{"compound": "Sr and Hf co-doped wurtzite GaN (25% and 25% of cation sites, respectively)", "system": "zero external stress, random alloy modelled by one Ga24Sr12Hf12N48 SQS", "method": "r2SCAN+rVV10", "average AIM (Bader) charge of Ga [e]": 1.61, "average AIM (Bader) charge of Sr [e]": 1.45, "average AIM (Bader) charge of Hf [e]": 2.27, "average AIM (Bader) charge of N [e]": -1.73}
{"compound": "Pca2₁ Hf0.5Zr0.5O2 with 6.25% Ga on cation sites, compensated by vacancies on 1.56% of O sites", "system": "epitaxially strained to the (001) plane of the polar phase at -3% biaxial strain, in its own lowest-energy orientation, single Hf15Zr15Ga2O63 SQS", "method": "r2SCAN+rVV10", "average AIM (Bader) charge of Ga [e]": 2.01, "average AIM (Bader) charge of Hf [e]": 2.72, "average AIM (Bader) charge of Zr [e]": 2.68, "average AIM (Bader) charge of O [e]": -1.35}
{"compound": "zinc blende GaN doped with Ti on 18.8% of cation sites, charge-compensated by cation vacancies on 6.25% of cation sites", "system": "zero external stress, random alloy modelled by one Ga36Ti9N48 SQS", "method": "r2SCAN+rVV10", "average AIM (Bader) charge of Ga [e]": 1.65, "average AIM (Bader) charge of Ti [e]": 2.02, "average AIM (Bader) charge of N [e]": -1.62}
{"compound": "B-doped wurtzite GaN with B on 4.17% of cation sites", "system": "(0001) epitaxial film, +2% biaxial strain, alloy modeled by one Ga46B2N48 SQS", "method": "r2SCAN+rVV10", "average AIM (Bader) charge of Ga [e]": 1.66, "average AIM (Bader) charge of B [e]": 2.18, "average AIM (Bader) charge of N [e]": -1.68}
{"compound": "GaN, layered hexagonal, buckling suppressed by constraint, Yb dopant on 4.17% of cation sites", "system": "zero external stress, random alloy modelled by one Ga46Yb2N48 SQS", "method": "r2SCAN+rVV10", "average AIM (Bader) charge of Ga [e]": 1.70, "average AIM (Bader) charge of Yb [e]": 1.94, "average AIM (Bader) charge of N [e]": -1.71}
{"compound": "Sr and Ti co-doped wurtzite GaN (8.33% and 8.33% of cation sites, respectively)", "system": "zero external stress, random alloy modelled by one Ga40Sr4Ti4N48 SQS", "method": "r2SCAN+rVV10", "average AIM (Bader) charge of Ga [e]": 1.65, "average AIM (Bader) charge of Sr [e]": 1.45, "average AIM (Bader) charge of Ti [e]": 2.05, "average AIM (Bader) charge of N [e]": -1.66}
{"compound": "B-doped wurtzite GaN with B on 2.08% of cation sites", "system": "zero external stress, random alloy modelled by one Ga47BN48 SQS", "method": "r2SCAN+rVV10", "average AIM (Bader) charge of Ga [e]": 1.67, "average AIM (Bader) charge of B [e]": 2.20, "average AIM (Bader) charge of N [e]": -1.68}
{"compound": "rock-salt GaN co-doped with 8.33 at.% Ca and 4.17 at.% Ta (cation basis)", "system": "zero external stress, random alloy modelled by one Ga42Ca4Ta2N48 SQS", "method": "r2SCAN+rVV10", "average AIM (Bader) charge of Ga [e]": 1.72, "average AIM (Bader) charge of Ta [e]": 2.67, "average AIM (Bader) charge of Ca [e]": 1.43, "average AIM (Bader) charge of N [e]": -1.73}
{"compound": "La-doped wurtzite GaN with La on 16.7% of cation sites", "system": "(0001) epitaxial film, +3% biaxial strain, alloy modeled by one Ga40La8N48 SQS", "method": "r2SCAN+rVV10", "average AIM (Bader) charge of Ga [e]": 1.61, "average AIM (Bader) charge of La [e]": 1.87, "average AIM (Bader) charge of N [e]": -1.65}
{"compound": "Ga-doped monoclinic ZrO2 (P21/c) with Ga on 12.5% of cation sites and charge-compensating vacancies on 3.12% of O sites", "system": "epitaxially strained to the (111) plane of the polar phase at -2% biaxial strain, in its own lowest-energy orientation, single Zr28Ga4O62 SQS", "method": "r2SCAN+rVV10", "remark": "the monoclinic phase is strongly distorted", "average AIM (Bader) charge of Ga [e]": 2.00, "average AIM (Bader) charge of Zr [e]": 2.68, "average AIM (Bader) charge of O [e]": -1.34}
{"compound": "gadolinium-doped zinc blende GaN, 41.7 at.% on the cation sublattice", "system": "zero external stress, random alloy modelled by one Ga28Gd20N48 SQS", "method": "r2SCAN+rVV10", "average AIM (Bader) charge of Ga [e]": 1.59, "average AIM (Bader) charge of Gd [e]": 1.85, "average AIM (Bader) charge of N [e]": -1.70}
{"compound": "monoclinic (P21/c) ZrO2 with Ga on 3.12% of the cation sites and Ta on 3.12% of the cation sites", "system": "stress-free, one quasi-random Zr30GaTaO64 cell", "method": "r2SCAN+rVV10", "average AIM (Bader) charge of Ga [e]": 2.02, "average AIM (Bader) charge of Zr [e]": 2.68, "average AIM (Bader) charge of Ta [e]": 3.03, "average AIM (Bader) charge of O [e]": -1.34}
{"compound": "wurtzite GaN with Ca on 8.33% of the cation sites and Ti on 8.33% of the cation sites", "system": "(0001) film at +2% biaxial strain, one quasi-random Ga40Ca4Ti4N48 cell", "method": "r2SCAN+rVV10", "average AIM (Bader) charge of Ga [e]": 1.64, "average AIM (Bader) charge of Ca [e]": 1.46, "average AIM (Bader) charge of Ti [e]": 2.05, "average AIM (Bader) charge of N [e]": -1.66}
{"compound": "Ga0.75Sc0.25N, layered hexagonal, buckling suppressed by constraint, Al dopant on 33.3% of cation sites", "system": "zero external stress, random alloy modelled by one Ga20Al16Sc12N48 SQS", "method": "r2SCAN+rVV10", "average AIM (Bader) charge of Ga [e]": 1.68, "average AIM (Bader) charge of Al [e]": 2.51, "average AIM (Bader) charge of Sc [e]": 1.89, "average AIM (Bader) charge of N [e]": -2.01}
{"compound": "Be and Sn co-doped wurtzite GaN (16.7% and 16.7% of cation sites, respectively)", "system": "zero external stress, random alloy modelled by one Ga32Be8Sn8N48 SQS", "method": "r2SCAN+rVV10", "average AIM (Bader) charge of Ga [e]": 1.65, "average AIM (Bader) charge of Be [e]": 1.73, "average AIM (Bader) charge of Sn [e]": 2.03, "average AIM (Bader) charge of N [e]": -1.73}
{"compound": "Zn and Zr co-doped wurtzite GaN (16.7% and 16.7% of cation sites, respectively)", "system": "zero external stress, random alloy modelled by one Ga32Zn8Zr8N48 SQS", "method": "r2SCAN+rVV10", "average AIM (Bader) charge of Ga [e]": 1.65, "average AIM (Bader) charge of Zn [e]": 1.10, "average AIM (Bader) charge of Zr [e]": 2.30, "average AIM (Bader) charge of N [e]": -1.67}